amorphous 1:1:4 indium-gallium-zinc oxide, Zn atom (bonded to 4 O; 3.32 Å from the defect) at an O vacancy holding one H (charge -1; as H on metal; the missing O was bonded to 1 In and 2 Zn; nearest metals Zn at 1.6 Å, Zn at 1.8 Å, In at 1.8 Å, Zn at 2.8 Å and In at 2.9 Å) / r2SCAN meta-GGA (remark: not checked against measurements; a learned potential made the glass; metals trap two of the electrons, and in HSE06 such forms are almost never as stable as charge +1; without the cell's charged background, about 0.2 eV higher per unit of positive charge; with the core hole its sign may differ) / initial-state chemical shift of the Zn 1s binding energy from its mean in the defect-free film: -0.43 eV / initial-state ΔBE(Zn 1s) vs. the same atom without the defect: 0.04 eV
amorphous indium-zinc oxide (1:5 In:Zn), Zn atom (bonded to 4 O; 2.82 Å from the defect) at an O vacancy holding one H (charge +1; as H on metal; the missing O was bonded to 1 In and 3 Zn; nearest metals Zn at 2.1 Å, Zn at 2.2 Å, Zn at 2.4 Å, In at 2.4 Å and Zn at 3.1 Å) / r2SCAN meta-GGA (remark: not checked against measurements; a learned potential made the glass; without the cell's charged background, about 0.2 eV higher per unit of positive charge; with the core hole its sign may differ) / initial-state chemical shift of the Zn 1s binding energy from its mean in the defect-free film: 0.06 eV / initial-state ΔBE(Zn 1s) vs. the same atom without the defect: -0.03 eV
amorphous 2:1:3 indium-gallium-zinc oxide, Zn atom (bonded to 4 O; 3.28 Å from the defect) at an O vacancy holding one H (charge +1; as H on metal; the missing O was bonded to 3 In and 1 Zn; nearest metals In at 2.0 Å, Zn at 2.3 Å, In at 2.4 Å, In at 2.5 Å and Zn at 2.8 Å) / r2SCAN meta-GGA (remark: not checked against measurements; a learned potential made the glass; without the cell's charged background, about 0.2 eV higher per unit of positive charge; with the core hole its sign may differ) / initial-state chemical shift of the Zn 1s binding energy from its mean in the defect-free film: 0.11 eV / initial-state ΔBE(Zn 1s) vs. the same atom without the defect: 0.24 eV
amorphous Ga-Zn oxide (Ga:Zn = 1:5), Zn atom (bonded to 4 O; 3.72 Å from the defect) at an O vacancy holding two H (charge 0; as two H on metals; the missing O was bonded to 4 Zn; nearest metals Zn at 1.6 Å, Zn at 2.1 Å, Zn at 2.1 Å, Zn at 2.7 Å and Zn at 3.5 Å) / r2SCAN meta-GGA (remark: not checked against measurements; a learned potential made the glass; includes a lasting rearrangement of the glass; with the core hole its sign may differ) / initial-state chemical shift of the Zn 1s binding energy from its mean in the defect-free film: 0.40 eV / initial-state ΔBE(Zn 1s) vs. the same atom without the defect: 0.11 eV
amorphous Ga-Zn oxide (Ga:Zn = 1:1), Zn atom (bonded to 4 O; 3.81 Å from the defect) at interstitial H (charge +1; as a hydroxyl; nearest metals Zn at 2.5 Å, Ga at 2.5 Å, Zn at 2.5 Å, Zn at 2.6 Å and Ga at 2.8 Å) / r2SCAN meta-GGA (remark: not checked against measurements; a learned potential made the glass; includes a lasting rearrangement of the glass; without the cell's charged background, about 0.2 eV higher per unit of positive charge; with the core hole its sign may differ) / initial-state chemical shift of the Zn 1s binding energy from its mean in the defect-free film: 0.08 eV / initial-state ΔBE(Zn 1s) vs. the same atom without the defect: 0.19 eV
amorphous Ga-Zn oxide (Ga:Zn = 1:2), Zn atom (bonded to 4 O; 3.81 Å from the defect) at an O vacancy holding one H (charge +1; as H on metal; the missing O was bonded to 4 Zn; nearest metals Zn at 1.7 Å, Zn at 2.0 Å, Zn at 2.2 Å, Zn at 2.7 Å and Zn at 3.2 Å) / r2SCAN meta-GGA (remark: not checked against measurements; a learned potential made the glass; without the cell's charged background, about 0.2 eV higher per unit of positive charge; with the core hole its sign may differ) / initial-state chemical shift of the Zn 1s binding energy from its mean in the defect-free film: 0.05 eV / initial-state ΔBE(Zn 1s) vs. the same atom without the defect: 0.04 eV
amorphous indium-zinc oxide (1:2 In:Zn), Zn atom (with a share of the trapped electrons; neighbours O at 1.98, 2.01 and 2.04 Å; nearest metal In at 2.56 Å; 1.89 Å from the defect) at an O vacancy holding one H (charge -1; as H on metal; the missing O was bonded to 2 In and 2 Zn; nearest metals Zn at 1.9 Å, In at 1.9 Å, Zn at 2.4 Å, In at 2.6 Å and Zn at 3.0 Å) / r2SCAN meta-GGA (remark: not checked against measurements; a learned potential made the glass; it may ionize in a larger cell; metals trap two of the electrons, and in HSE06 such forms are almost never as stable as charge +1; without the cell's charged background, about 0.2 eV higher per unit of positive charge; with the core hole its sign may differ) / initial-state chemical shift of the Zn 1s binding energy from its mean in the defect-free film: 0.47 eV / initial-state ΔBE(Zn 1s) vs. the same atom without the defect: 0.36 eV
amorphous 1:3:6 indium-gallium-zinc oxide, Zn atom (bonded to 4 O; 2.34 Å from the defect) at an O vacancy with one H 2.4 Å away (charge -1; as H on metal; the missing O was bonded to 2 In, 1 Ga and 1 Zn; the metals nearest to the vacant site are In at 1.7 Å, Ga at 1.9 Å, Zn at 2.3 Å, In at 2.6 Å and Zn at 3.4 Å) / r2SCAN meta-GGA (remark: not checked against measurements; a learned potential made the glass; it may ionize in a larger cell; metals trap two of the electrons, and in HSE06 such forms are almost never as stable as charge +1; without the cell's charged background, about 0.2 eV higher per unit of positive charge; with the core hole its sign may differ) / initial-state chemical shift of the Zn 1s binding energy from its mean in the defect-free film: 0.18 eV / initial-state ΔBE(Zn 1s) vs. the same atom without the defect: 0.49 eV
amorphous In-Zn oxide (In:Zn = 2:1), Zn atom (bonded to 4 O; 3.32 Å from the defect) at an O vacancy (charge +2; the missing O was bonded to 3 In; nearest metals In at 2.0 Å, In at 2.3 Å, Zn at 3.3 Å, In at 3.3 Å and In at 3.6 Å) / r2SCAN meta-GGA (remark: not checked against measurements; a learned potential made the glass; the structure isn't a minimum in HSE06; includes a lasting rearrangement of the glass; without the cell's charged background, about 0.2 eV higher per unit of positive charge; with the core hole its sign may differ) / initial-state chemical shift of the Zn 1s binding energy from its mean in the defect-free film: 0.28 eV / initial-state ΔBE(Zn 1s) vs. the same atom without the defect: -0.35 eV
amorphous 5:1:6 indium-gallium-zinc oxide, Zn atom (bonded to 4 O; 3.76 Å from the defect) at interstitial H (charge -1; as H on metal; nearest metals Zn at 1.7 Å, In at 1.9 Å, Zn at 2.2 Å, Zn at 3.3 Å and Zn at 3.3 Å) / r2SCAN meta-GGA (remark: not checked against measurements; a learned potential made the glass; usually not the lowest form at this charge; without the cell's charged background, about 0.2 eV higher per unit of positive charge; with the core hole its sign may differ) / initial-state chemical shift of the Zn 1s binding energy from its mean in the defect-free film: -0.19 eV / initial-state ΔBE(Zn 1s) vs. the same atom without the defect: -0.02 eV